First-principles data

* Si-rich hydrogenated amorphous silicon nitride (a-SiN:H, 13 at.% H, Si<sub>52</sub>N<sub>56</sub>H<sub>16</sub> supercell), reaction Si-H + HBr → Si-Br + H2 of one molecule with one Si-H bond, at one 1.48 Å bond picked as typical, with the attacked Si bonded to 1 H, 2 N and 1 Si, and the leaving H to 1 Si, in the product: r²SCAN+rVV10 (remark: the glass is a bond-switching model) q<sub>Bader</sub>(attacked Si) 1.77 e, Bader charge of the bromine from the molecule -0.69 e
* porous organosilica glass (SiCOH) with Me/Si = 2/3 (simulation cell: Si<sub>27</sub>C<sub>18</sub>O<sub>45</sub>H<sub>54</sub>), reaction Si-CH3 + CH3OH → Si-OCH3 + CH4 of one molecule with one Si-CH3 bond, transition structure for one typical scissile bond (originally 1.84 Å), attack at Si bearing 3 O and 1 C, leaving-group C attached to 3 H and 1 Si at 111°, 111° and 111° to the intact bond: r²SCAN+rVV10 (remark: the glass is a bond-switching model) q<sub>Bader</sub>(attacked Si) 3.19 e, net atomic charge of the leaving C from Bader analysis -0.62 e, Bader charge of the oxygen from the molecule -1.29 e, net Bader charge on the transferring H 0.46 e